Computed values

With DFT-LDA, we obtain for the (001) surface of CoWP in Pnma (10.0 Å film) (remark: doubtful: it includes the strain energy of another functional's geometry) a γ_surf of 2.94 J/m^2.

Calculations on the δ′-LiAl₃(111) surface (16.3 Å slab) with DFT (PBE) yield a γ_surf of 0.81 J/m^2.

With CHGNet 0.3.0 (machine-learned potential), we obtain for the HfZrO₄(001) surface in No. 14 (10.7 Å slab) a γ_surf of 1.00 J/m^2.

Calculations on the TiO₂(010) surface in No. 62 (7.4 Å slab) with Buckingham (force field) yield a γ_surf of 0.89 J/m^2. When TiO2 (rutile, P42/mnm) is measured, the mean surface energy is 2.2 J/m² (anhydrous surface).